Pd1 Ti5 [Cmmm] | HSE06 hybrid DFT | mean density of states in a window of roughly ±0.4 eV centred on EF: 0.858 states/eV per atom
Br3 K1 Tl2(010) [Immm], 13.1 Å film | r2SCAN meta-GGA | surface energy σ: 0.10 J/m^2
Sc4HfRu [P4/mmm], W substituting for Sc (13-fold site), 1 in 16 | DFT (PBEsol) | ΔE_sub: 1.61 eV
Cr1 F8 Sc2(110) [C2/m], 5.1 Å film | HSE06 hybrid DFT | EA: 2.87 eV